Computed values

r²SCAN+rVV10 predicts that a freestanding anatase (I41/amd) TiO2 (101) slab with 6 cation layers (dopants in the second cation layer: 1 La for Ti and 1 interstitial H in a bare 2×1 cell of 39 Å²) (remark: not checked against measurements) has a solution energy (taking up hexagonal La2O3 and H2O and giving off rutile TiO2) of 1.244 eV per La and a change on doping in the vacuum-level step (face near the dopants minus far face) of -0.18 eV.

DFT (PBEsol) predicts that a kink in the step along [011] on the (100) surface of Al (space group Fm-3m) (unreconstructed, from the vicinal (29 -5 3) surface with kinks 11.4 Å apart and terraces 10.3 Å wide, for the Al atom with 6 neighbours within 3.41 Å) has an outward displacement from the bulk site (normal to the vicinal surface) of -0.16 Å and a mean change in its bond lengths from the bulk of -2.7 %.

TASK predicts that N at the O site near the SiO2-on-GaN polar-face interfaces (a-SiO2/GaN(0001) Ga-face, interface 1, 1.3 Å into the a-SiO2, site bonded to 1 Ga and 1 Si) (remark: one site in one model; a metastable level in HSE06; includes a wider rearrangement of the stack; not converged with the cell's size; the same calculation in HSE06 missed its lab check) has a transition level above valence band of GaN (+3/+2) of 1.09 eV.

HSE06 ΔSCF on r²SCAN+rVV10 geometries predicts that an N atom (in C11H24N3Zr; bonded to 2 C and Zr, and to Hf of the surface) of reacted ZrCp(NMe2)3 (turned into C11H24N3Zr (with H from the slab, on Hf and O)) on hydroxylated monoclinic HfO2(001), with 7.6 bridging OH per nm² (coverage 0.95 per nm²) (remark: its lab check passed, but had no case like this; other products may be lower) has a core-level N 1s binding energy (from the vacuum level of the adsorbate-free surface, calibrated to one measured line) of 403.05 eV.

r2SCAN meta-GGA predicts that interstitial O (O_{i}) diffusion in CNTi2 (space group I4_1/amd) (kick-out ground state (O substituting for N, the N ejected), highest-energy transition state of the three-dimensional diffusion network, 2 C, 4 Ti and 1 N neighbours of O) has a vibrational energy ħω of O in the fixed host (lower of two modes across the path) of 82 meV and a vibrational energy ħω of O in the fixed host (higher of two modes across the path) of 83 meV.

r²SCAN+rVV10 on r²SCAN geometries gives one impact of a neutral 25 eV Ar atom on β-Si3N4(0001) with 6.0 OH and 6.0 NH per nm² (incident along the normal, on a line that passes 1.51 Å from H 1.1 Å above the top and 0.44 Å from H 0.5 Å above the top, slab at 0 K, at the moment of the greatest force on the projectile) (remark: not checked against measurements; one trajectory, not a mean) a potential energy (relative to the slab at rest and the projectile far away) of 9.71 eV.

rev-vdW-DF2//r²SCAN+rVV10 gives the reaction As(CH3)3(g) → As(CH3)2* + CH3* (dissociative adsorption; As(CH3)2 goes to the As atom and CH3 to the In atom) at two bonded surface atoms (bare In and bare As) on clean InAs(110) (1.57 nm² cell) (remark: r2SCAN+rVV10 missed its lab check on barriers; a lower path may exist) an activation barrier (from the adsorbed state) of 2.22 eV, a transition-state energy (relative to the separated reactants) of 1.35 eV and a reverse barrier of 2.02 eV.

HSE06 on r²SCAN+rVV10 geometries gives Be/Ti co-substituted wurtzite GaN with cation-site fractions of 12.5% Be and 12.5% Ti (zero pressure, single Ga36Be6Ti6N48 SQS realization, uniform (no nucleation or domain walls) switching through the layered hexagonal structure) (remark: not checked against measurements) a switching barrier of 339.3 meV per formula unit.

HSE06 on r²SCAN+rVV10 geometries gives cubic zinc-blende GaN with 8.33% of the cations substituted by Li and 16.7% by Hf (relaxed lattice parameters and positions (zero stress), one Ga36Hf8Li4N48 SQS, no configurational averaging) (remark: not checked against measurements) a highest filled level relative to the wurtzite phase's (aligned at the anions) of 0.37 eV and a lowest empty level relative to the wurtzite phase's (aligned at the anions) of -0.28 eV.

PBEsol on HSE06 geometries gives the Rh_{i} defect in sapphire (Al2O3) (spin-1 center in the +1 charge state, symmetry close to S6) a net spin on all the Al atoms of 0.00 electrons, a net spin on all the O atoms of 0.60 electrons and a net spin on all the Rh atoms of 1.40 electrons.

RPBE//rev-vdW-DF2 predicts that hydrogen transfer to the surface (CoH(PF3)4* → Co(PF3)4* + H*) on Si-terminated CoSi2(111) with an initial Si adatom density of 6.1 nm⁻² (simulation cell of 1.49 nm² in the surface plane) (remark: the barrier may be too low, as DFT didn't follow the whole path; the reactant is unbound in this method, so this means little) has an activation barrier from the adsorbed reactant of 0.55 eV.

r²SCAN+rVV10 predicts that a polar Pca2_1 Hf0.5Zr0.5O2(001) slab between the (110) faces of two tungsten electrodes shorted together (8 cation planes thick, ordered alloy, bcc W strained to fit the film, abrupt single-domain model, polarization counted from cubic fluorite, with Ta in place of the metal of the electrode's first plane at its top interface, polarized toward the top interface, at the interface that the polarization points away from) (remark: not checked against measurements) has a distance from the film's outermost cations to the electrode's first plane of 2.79 Å, a buckling of the electrode's first plane of 0.25 Å, a Bader charge of the nearer half of the electrode of 3.12 e/nm², a mean Bader charge of the film's outermost O of -1.26 e and a greatest height of the film's O beyond its outermost cations of 1.47 Å.

CCSD(T)//ωB97X-D3(BJ) gives the gas-phase dissociative electron attachment e⁻ + Y(vinyl)3 → Y(vinyl)2⁻ + C2H3 (remark: not checked against measurements) a thermochemical threshold energy at 0 K of 2.64 eV.

r²SCAN+rVV10 on rescaled PBEsol geometries gives the lead impurity atom on the (111) facet of Cu (space group Fm-3m) (12.4 Å terraces separated by type-A steps on unreconstructed (557), one Pb for every 7.6 Å of step, taking Pb embedded at a topmost-layer Cu site in the terrace center as the reference) (remark: not checked against measurements; sensitive to the k-mesh) a site energy (in place of a step-edge Cu atom) of -0.34 eV, a site energy (in place of a top-layer Cu atom at the step's foot) of 0.48 eV, a site energy (attached to the step as an adatom, with the extra Cu atom at the bulk's energy) of -0.26 eV and a site energy (as an adatom on the terrace, with the extra Cu atom at the bulk's energy) of 0.36 eV.

optB88-vdW on rev-vdW-DF2 geometries predicts that an ordered monolayer of the alcohol C8H18O (R-OH → RO* + H*, R = octyl, H* on a surface anion) on bare wurtzite ZnO(10-10) (2.98 molecules per nm², 1 per cell) (remark: not checked against measurements) has a reaction energy per molecule (from the uncoated surface and the gas, negative if favourable) of -2.28 eV.

rev-vdW-DF2 gives an ordered monolayer of the alkene C8H8 (Ge-H* + R-CH=CH2 → Ge-CH2CH2R*, R = phenyl) on Ge(111), with one H on each top Ge atom (3.61 molecules per nm², 2 per cell) (remark: not checked against measurements) a reaction energy per molecule (from the uncoated surface and the gas, negative if favourable) of -1.54 eV and a reaction energy per area (from the uncoated surface and the gas, negative if favourable) of -5.6 eV/nm².

HISS predicts that a vanadium atom occupying a La lattice site in A-type La2O3 (M_tot = 1 μ_B at q = +1, M_tot = 2 μ_B at q = 0) (remark: the host also self-traps holes; such barriers missed their lab check, and real ones can be far lower) has a Marcus capture barrier (hole capture at charge 0) of 0.42 eV.

harmonic transition-state theory on RPBE//rev-vdW-DF2 gives the reaction NiCp2* → Ni(cyclo[CCHCHCHCH])(Cp)* + H* on Ni(111) (remark: an adsorbate's ring lies on the surface, and has nearly left its metal) a log10 of the backward rate constant in s⁻¹ (300 °C, per site at unit coverages) of -5.0.

r²SCAN with half a core hole predicts that an O atom (neighbours Ga at 1.88 Å (which has 4 O), Ga at 1.91 Å (4 O), Zn at 1.91 Å (3 O); 2.35 Å from the defect) at an O vacancy (charge +2; the missing O was bonded to 1 Ga and 3 Zn; nearest metals Ga at 2.1 Å, Zn at 2.2 Å, Zn at 2.3 Å, Zn at 2.4 Å and Zn at 3.7 Å) in amorphous oxide of Ga and Zn in the atomic ratio 1:1 (broadened by 1 eV, energy scale aligned to the experimental peak of ZnO) (remark: such values missed their lab check; a learned potential made the glass) has an onset of the O K-edge absorption (where the cross-section reaches 0.25 Mb) of 531.97 eV, a centroid of the O K-edge absorption (over 528 to 548 eV) of 538.97 eV, a peak energy of the O K-edge absorption (1st of 3 peaks) of 534.7 eV, a peak energy of the O K-edge absorption (2nd of 3 peaks) of 538.8 eV and a peak energy of the O K-edge absorption (3rd of 3 peaks) of 542.5 eV.

HSE06 ΔSCF on r²SCAN+rVV10 geometries gives a Zr atom (bonded to 4 Cl, and to O of the surface) of intact adsorbed ZrCl4 on α-quartz SiO2(10-10) with 7.6 vicinal silanols per nm² (coverage 0.76 per nm²) (remark: its lab check passed, but had no case like this; its calibration, in a metal, may not carry over; less sure for a transition metal in a compound) a core-level Zr 3d5/2 binding energy (from the vacuum level of the adsorbate-free surface, calibrated to one measured line) of 188.44 eV.

HSE06-D3(BJ)//r²SCAN+rVV10 gives the reaction Zr* + 4 F* + TMEDA(g) → Zr vacancy + ZrF4(TMEDA)(g) (TMEDA = tetramethylethylenediamine) at a top Zr atom (originally bonded to 6 F; already out on the surface, 6.4 Å from its lattice site) on fluorine-terminated m-ZrO2(-111) with a F surface density of 18.0 nm⁻² (with surface reconstruction, 1.33 nm² surface cell) (remark: not checked against measurements; the surface has many rebuilt forms, and lower ones may exist; the surface is metastable, as it has a lower form) an overall reaction energy per atom removed of 0.63 eV.

r2SCAN meta-GGA predicts that an H atom (neighbours Ga at 1.70 Å (which has 4 O), Ga at 1.71 Å (2 O); nearest O at 2.37 and 2.58 Å) at an O vacancy holding one H (charge 0; as H on metal; the missing O was bonded to 3 Ga; nearest metals Ga at 1.9 Å, Ga at 2.2 Å, Ga at 2.3 Å, Ga at 3.0 Å and Ga at 3.5 Å) in a-Ga2O3 (remark: a learned potential made the glass; this form is never the stable one in HSE06) has a net s spin on the atom (in its PAW sphere) of 0.025 electrons.

r²SCAN-D4/SMD//B3LYP-D4 gives H3PO4-induced cleavage of the Sn-O bond in the Sn(OH)3-OIn(OH)2(H2O) cluster model of an In, Ga, Zn or Sn oxide (e.g. IGZO or ITO), in aqueous solution (3 additional explicit waters, etchant concentration 1 mol/L, via initial coordination of the entering group to the metal) (remark: this method missed its lab check; the change with temperature is unreliable; the metal has fewer neighbors than in many solids, so may react far more easily than its film; the metal may hold too few waters; ωB97M-V's barriers on metals are below measured ones; forms with a further bridge, which can be much lower, were left out) a log10 of the Eyring rate per bond in s⁻¹ (80 °C, 1 mol/L of etchant) of 3.7 and a log10 of the Eyring rate per bond in s⁻¹ (160 °C, 1 mol/L of etchant) of 5.3.

optB88-vdW on rev-vdW-DF2 geometries predicts that an ordered monolayer of the phosphonic acid C6H7O3P (R-PO(OH)2 → RPO3H* + ½ H2, R = phenyl) on bare Rh(111) substrate (packing density 4.02 molecules/nm², 2 per supercell) (remark: this kind of calculation missed its lab check; such changes were mostly too negative; noisy by about 0.05 eV) has a change in work function on coating of -1.67 eV.